DFT results

crystal, space group, theory, remark, result
Li9Zn2, C2/m, MACE-MPA-0 (machine-learned potential), -, shear modulus (Hill average) 8.56 GPa; Young's modulus (Hill average) 22.81 GPa; Poisson's ratio (Hill average) 0.333; longitudinal speed of sound in a polycrystal 4.510 km/s; transverse speed of sound in a polycrystal 2.257 km/s; elastic Debye temperature 291.1 K
ZrPt6Ag, Amm2, EAM (force field), -, shear modulus (Hill average) 30.54 GPa; Young's modulus (Hill average) 86.97 GPa; highest zone-centre vibration of the computed cell 204.8 cm⁻¹; energy relative to the P4/mmm order -5.805 meV/atom; Poisson's ratio (Hill average) 0.424; longitudinal speed of sound in a polycrystal 3.621 km/s
ZrTiNi2Au2Al2, P3m1, PET-OMat-S (machine-learned potential), -, shear modulus (Hill average) 53.45 GPa; Young's modulus (Hill average) 142.0 GPa; elastic constant C11 221.9 GPa; elastic constant C12 108.8 GPa; elastic constant C13 91.90 GPa; elastic constant C33 216.3 GPa
ZnAs2Te, R3m, r²SCAN+D3(BJ), -, shear modulus (Hill average) 27.09 GPa; Young's modulus (Hill average) 69.04 GPa; elastic constant C11 92.41 GPa; elastic constant C12 41.92 GPa; elastic constant C13 26.72 GPa
ScS, P63/mmc, PET-OMat-S (machine-learned potential), -, shear modulus (Hill average) 48.06 GPa; Young's modulus (Hill average) 122.6 GPa; elastic constant C11 135.1 GPa; elastic constant C12 38.20 GPa; elastic constant C13 88.13 GPa; elastic constant C33 158.8 GPa
TiMo4Al, C2/m, EAM (force field), -, shear modulus (Hill average) 81.96 GPa; Young's modulus (Hill average) 212.2 GPa; Poisson's ratio (Hill average) 0.294; longitudinal speed of sound in a polycrystal 5.978 km/s; transverse speed of sound in a polycrystal 3.227 km/s; elastic Debye temperature 424.4 K
TiGe2O6, P-31m, MACE-MPA-0 (machine-learned potential), -, shear modulus (Hill average) 120.8 GPa; Young's modulus (Hill average) 303.3 GPa; elastic constant C11 386.4 GPa; elastic constant C12 157.1 GPa; elastic constant C13 128.5 GPa; elastic constant C33 286.6 GPa
Ca3AsClBr2, P4/mmm, PET-OMat-S (machine-learned potential), -, shear modulus (Hill average) 23.57 GPa; Young's modulus (Hill average) 57.67 GPa; elastic constant C11 82.89 GPa; elastic constant C12 12.32 GPa; elastic constant C13 11.28 GPa; elastic constant C33 77.39 GPa
Pd7Ge4, Imm2, MACE-MPA-0 (machine-learned potential), -, shear modulus (Hill average) 25.92 GPa; Young's modulus (Hill average) 72.84 GPa; Poisson's ratio (Hill average) 0.405; longitudinal speed of sound in a polycrystal 4.067 km/s; transverse speed of sound in a polycrystal 1.623 km/s; elastic Debye temperature 217.8 K
Ti2Nb2CoAl7, Imm2, SevenNet-l3i5 (machine-learned potential), -, shear modulus (Hill average) 47.18 GPa; Young's modulus (Hill average) 126.2 GPa; Poisson's ratio (Hill average) 0.338; longitudinal speed of sound in a polycrystal 6.370 km/s; transverse speed of sound in a polycrystal 3.152 km/s; elastic Debye temperature 423.1 K
La2MoO6, Ccce, PET-OMat-S (machine-learned potential), -, shear modulus (Hill average) 42.53 GPa; Young's modulus (Hill average) 110.9 GPa; Poisson's ratio (Hill average) 0.303; longitudinal speed of sound in a polycrystal 5.150 km/s; transverse speed of sound in a polycrystal 2.737 km/s; elastic Debye temperature 367.1 K
Pt2Ga5, R-3m, PET-OMAD-S (machine-learned potential), -, shear modulus (Hill average) 17.00 GPa; Young's modulus (Hill average) 48.14 GPa; elastic constant C11 97.78 GPa; elastic constant C12 84.20 GPa; elastic constant C13 78.61 GPa; elastic constant C33 222.0 GPa
VCo5Cu2, I4/mmm, SevenNet-0 (machine-learned potential), -, shear modulus (Hill average) 50.37 GPa; Young's modulus (Hill average) 137.4 GPa; elastic constant C11 206.9 GPa; elastic constant C12 160.2 GPa; elastic constant C13 146.7 GPa; elastic constant C33 195.0 GPa
Ir8Ge, I4/mmm, SevenNet-l3i5 (machine-learned potential), -, shear modulus (Hill average) 97.23 GPa; Young's modulus (Hill average) 266.5 GPa; elastic constant C11 488.5 GPa; elastic constant C12 227.4 GPa; elastic constant C13 302.1 GPa; elastic constant C33 453.0 GPa
AgAuCu3In, P3m1, PET-OMat-S (machine-learned potential), -, shear modulus (Hill average) 19.16 GPa; Young's modulus (Hill average) 54.38 GPa; elastic constant C11 172.4 GPa; elastic constant C12 92.56 GPa; elastic constant C13 71.63 GPa; elastic constant C33 190.7 GPa
Zn2Hg2SSe2Te, Amm2, MACE-MPA-0 (machine-learned potential), -, shear modulus (Hill average) 15.86 GPa; Young's modulus (Hill average) 42.43 GPa; Poisson's ratio (Hill average) 0.338; longitudinal speed of sound in a polycrystal 3.191 km/s; transverse speed of sound in a polycrystal 1.580 km/s; elastic Debye temperature 174.4 K
Cd3Dy, I4/mmm, SevenNet-l3i5 (machine-learned potential), doubtful, shear modulus (Hill average) 10.62 GPa; Young's modulus (Hill average) 29.97 GPa; Poisson's ratio (Hill average) 0.411; longitudinal speed of sound in a polycrystal 2.813 km/s; transverse speed of sound in a polycrystal 1.092 km/s; elastic Debye temperature 129.0 K
Li2HgGeS2Se2, Fmm2, GGA-PBEsol, -, shear modulus (Hill average) 15.27 GPa; Young's modulus (Hill average) 40.54 GPa; Poisson's ratio (Hill average) 0.327; longitudinal speed of sound in a polycrystal 3.553 km/s; transverse speed of sound in a polycrystal 1.801 km/s
Hf2WCr2Mo, C2/m, MACE-MPA-0 (machine-learned potential), -, shear modulus (Hill average) 74.19 GPa; Young's modulus (Hill average) 198.4 GPa; Poisson's ratio (Hill average) 0.337; longitudinal speed of sound in a polycrystal 4.943 km/s; transverse speed of sound in a polycrystal 2.450 km/s; elastic Debye temperature 321.0 K
Mn3Co4Pt3, P3m1, MACE-MPA-0 (machine-learned potential), -, shear modulus (Hill average) 78.69 GPa; Young's modulus (Hill average) 202.9 GPa; elastic constant C11 311.4 GPa; elastic constant C12 121.5 GPa; elastic constant C13 76.71 GPa; elastic constant C33 278.3 GPa
Ca2BiI, Imma, MACE-MPA-0 (machine-learned potential), -, shear modulus (Hill average) 15.08 GPa; Young's modulus (Hill average) 38.89 GPa; highest zone-centre vibration of the computed cell 203.5 cm⁻¹; energy relative to the R-3m order 38.42 meV/atom; Poisson's ratio (Hill average) 0.290; longitudinal speed of sound in a polycrystal 3.244 km/s
sodium metathioantimonite, C2/c, GGA-PBEsol, -, shear modulus (Hill average) 17.38 GPa; Young's modulus (Hill average) 43.29 GPa; Poisson's ratio (Hill average) 0.245; longitudinal speed of sound in a polycrystal 3.697 km/s; transverse speed of sound in a polycrystal 2.147 km/s
Nb2W5, R-3m, MACE-MPA-0 (machine-learned potential), -, shear modulus (Hill average) 123.1 GPa; Young's modulus (Hill average) 327.7 GPa; elastic constant C11 481.2 GPa; elastic constant C12 235.7 GPa; elastic constant C13 256.3 GPa; elastic constant C33 455.0 GPa
Hf3Zr3CoBi2, P-62m, SevenNet-l3i5 (machine-learned potential), -, shear modulus (Hill average) 31.81 GPa; Young's modulus (Hill average) 87.23 GPa; elastic constant C11 160.1 GPa; elastic constant C12 100.2 GPa; elastic constant C13 97.30 GPa; elastic constant C33 121.6 GPa